DFT results

Formula; Symmetry; Method; ρ [g/cc]; Signed distance to the hull of all other phases (positive above) [meV per atom]; Cohesive energy Ec [eV per atom]; Density of states at the Fermi level [per eV per atom]
CaSc4Au5 intermetallic; P4/mmm, #123; DFT-r2SCAN; 9.94; 8; 4.38; 0.56